Computed values

Task: estimate the rev-vdW-DF2 result for the band of the C-C stretch of CH3 bonded to C (mixed with the C-C stretch of CH2 bonded to C and Si; one mode per cell) at the reacting site after the step Si-H* + Si(nPr)Cl3 → Si-Si(nPr)Cl2* + HCl on Si(100)-(2×1) with the dangling bond of each dimer atom saturated by H (1.2 nm² cell) (remark: not checked against measurements; the product may have lower forms).
Answer: surface-normal component of the infrared intensity per cell 0.1 km/mol

Task: estimate the HSE06 result for the Nb_Sn-Al_Sn associate in rutile SnO2 in P42/mnm (in its lowest form at each charge) (remark: not checked against measurements).
Answer: (0/+) donor level above the valence band 0.38 eV, dε(+1/0)/dP, referenced to the VBM -7 meV/GPa and pressure coefficient of the depth of the (+1/0) charge transition level below the conduction band edge 62 meV/GPa

Q: What does r²SCAN+rVV10//rev-vdW-DF2 give for the reaction Rh(MeCp)(chd)(g) + 12 HCOOH(g) → Rh(s) + 24 CO(g) + 39/2 H2(g) (chd: 1,3-cyclohexadiene) (remark: this method missed its lab check, putting depositions too far uphill)?
A: The ΔE_elec of reaction is 31.97 eV, the Gibbs free energy change at 200 °C for gaseous reactants and products each at 1 bar is 6.61 eV, the Gibbs free energy change at 300 °C for gaseous reactants and products each at 1 bar is 2.38 eV and the Gibbs free energy change at 400 °C for gaseous reactants and products each at 1 bar is -1.88 eV.

Q: What does r²SCAN on HSE06 geometries give for the N_O-Ba_Hf associate in baddeleyite-type HfO2 (charge +2, spin 1/2, on the O site with 3 Hf at a mean 2.08 Å, about C1 symmetry, nucleus: O with 1 N at 1.36 Å, 2 Hf at 2.15 to 2.27 Å and 1 Ba at 2.54 Å, 1.36 Å from the atom with the most spin) (remark: in a test radical the isotropic part was over 25% off the all-electron value)?
A: The ¹⁷O isotropic hyperfine coupling constant is -22.8 MHz and the ¹⁷O anisotropic HFCC A_aniso (A∥ = A_iso + 2A_aniso) is -25.4 MHz.